La2Pd3AuP4 (P-4m2), neutral Au_{Pd} defect (4-fold site), 40-site supercell, all Δμ = 0 relative to the elemental phases / PBEsol / E_f 0.9 eV
LiHg2AlSe4 (I-4), neutral Al_{i} defect, 40-site supercell, all Δμ = 0 relative to the elemental phases / PET-OMat-S+D3(BJ) (machine-learned potential) / E_f 0.9 eV
YCu6Ga6 (C2/m), neutral Vac_{Cu} defect (site 2 of 2), 26-site supercell, all Δμ = 0 relative to the elemental phases / SOGGA11 (remark: doubtful: it includes the strain energy of another functional's geometry) / E_f 0.3 eV
Mg2CoAl3 (P63/mmc), neutral Al vacancy, 36-atom cell, from the pure elements / PBEsol / E_f 1.2 eV
MoCo2Ni (I4/mmm), neutral Vac_{Mo} defect, 32-site supercell, all Δμ = 0 relative to the elemental phases / MS1 (remark: doubtful: it includes the strain energy of another functional's geometry) / E_f 1.2 eV
MgTa3Fe8 (Cm), neutral O_{i} defect, 36-site supercell, all Δμ = 0 relative to the elemental phases / r2SCAN / E_f -1.4 eV
IrPt2Ni3Al6 (P4mm), neutral Ir_{Ni} defect (next to 8 Al), 48-site supercell, all Δμ = 0 relative to the elemental phases / MACE-MPA-0 (machine-learned potential) / E_f -0.5 eV
La3Pt2In3 (P-62m), neutral Pt_{La} defect, 24-site supercell, all Δμ = 0 relative to the elemental phases / PBEsol / E_f 2.5 eV
Zr2TaWC4 (P2/m), neutral Vac_{C} defect (next to 1 Ta, 2 W and 3 Zr), 32-site supercell, all Δμ = 0 relative to the elemental phases / HSE06 (remark: doubtful: it includes the strain energy of another functional's geometry) / E_f 0.1 eV
HfAuAg (I4mm), neutral Vac_{Hf} defect, 27-site supercell, all Δμ = 0 relative to the elemental phases / BEEF-vdW / E_f 0.7 eV
La2Au3AgSi4 (P-4m2), neutral Si vacancy (site 2 of 3), 30-atom cell, from the pure elements / r2SCAN / E_f 0.0 eV
Sn3Ge4Si5 (Cm), neutral Vac_{Si} defect (next to 1 Ge and 3 Sn), 24-site supercell, all Δμ = 0 relative to the elemental phases / r2SCAN / E_f 1.3 eV
Hf3Ru2Ir (P4/mmm), neutral Ru_{Ir} defect, 24-site supercell, all Δμ = 0 relative to the elemental phases / AM05 (remark: doubtful: it includes the strain energy of another functional's geometry) / E_f 0.2 eV
Co3Pd (P4/mmm), neutral Pd vacancy, 32-atom cell, Co-rich / PET-OMat-S (machine-learned potential) / E_f 1.6 eV
Ge5Si2 (Imma), neutral Vac_{Si} defect, supercell of 28 atoms, under silicon-rich conditions / PET-MAD-S 1.6 (machine-learned potential) (remark: doubtful: a label or description may not fit the structure that was computed) / E_f 2.6 eV
MgPb2Se3 (P-3m1), neutral Se vacancy (site 3 of 4), 48-atom cell, from the pure elements / PET-OMat-S (machine-learned potential) / E_f 2.0 eV
InGa6As7 (I-4m2), neutral Vac_{As} defect (site 2 of 4), 28-site supercell, all Δμ = 0 relative to the elemental phases / HSE06 (remark: doubtful: it includes the strain energy of another functional's geometry) / E_f 3.5 eV
MgGaAlO4 (C2/m), neutral Vac_{O} defect (next to 1 Al, 1 Ga and 2 Mg), 42-site supercell, all Δμ = 0 relative to the elemental phases / HSE06 (remark: doubtful: it includes the strain energy of another functional's geometry) / E_f 5.9 eV
K2CO3 (P21/c), neutral C vacancy, 24-atom cell, from the pure elements / vdW-DF-cx (remark: doubtful: it includes the strain energy of another functional's geometry) / E_f 6.5 eV
WNbS4 (P-6m2), neutral Vac_{W} defect, 24-site supercell, all Δμ = 0 relative to the elemental phases / rev-vdW-DF2 / E_f 6.1 eV
Cd7HgSe7Te (Cm), neutral Vac_{Se} defect (site 7 of 7), 32-site supercell, all Δμ = 0 relative to the elemental phases / r2SCAN / E_f 3.1 eV
In2GaAlO6 (P1), neutral O_{i} defect, 30-site supercell, all Δμ = 0 relative to the elemental phases / MACE-MPA-0 (machine-learned potential) / E_f 1.1 eV
CsYIn2Br6 (R3), neutral Vac_{In} defect (site 2 of 2), 30-site supercell, all Δμ = 0 relative to the elemental phases / HSE06 (remark: doubtful: it includes the strain energy of another functional's geometry) / E_f 0.7 eV
ZrTa2Ir2Ga2 (R-3m), neutral Vac_{Ir} defect, 28-site supercell, all Δμ = 0 relative to the elemental phases / r2SCAN / E_f 4.9 eV
Al6As5Sb (Pmm2), neutral Sb_{i} defect, 48-site supercell, all Δμ = 0 relative to the elemental phases / r2SCAN / E_f 4.3 eV
MoRu4Co3 (Cmm2), neutral Vac_{Co} defect (site 2 of 2), 32-site supercell, all Δμ = 0 relative to the elemental phases / PBEsol / E_f 2.6 eV
BaAl2Se2Te2 (Cccm), neutral Vac_{Se} defect, 28-site supercell, all Δμ = 0 relative to the elemental phases / SevenNet-l3i5 (machine-learned potential) (remark: doubtful) / E_f 3.2 eV
MgCu6O8 (Fm-3m), neutral O vacancy, 30-atom cell, from the pure elements / HSE06 (remark: doubtful: it includes the strain energy of another functional's geometry) / E_f 1.2 eV
Ba3Au2Zn2P4 (P-3m1), neutral P_{Au} defect, 33-site supercell, all Δμ = 0 relative to the elemental phases / r2SCAN / E_f 1.2 eV
Ca2AgZn5 (P2_1/m), neutral Ag_{i} defect, 32-site supercell, all Δμ = 0 relative to the elemental phases / r²SCAN+SOC / E_f 0.4 eV
HfNi2As2 (P-3m1), neutral Vac_{As} defect, 30-site supercell, all Δμ = 0 relative to the elemental phases / AM05 (remark: doubtful: it includes the strain energy of another functional's geometry) / E_f 3.3 eV
Cd3Ga2GeO8 (Cm), neutral Ga_{Cd} defect (site 1 of 3), 28-site supercell, all Δμ = 0 relative to the elemental phases / HSE06 (remark: doubtful: it includes the strain energy of another functional's geometry) / E_f -1.9 eV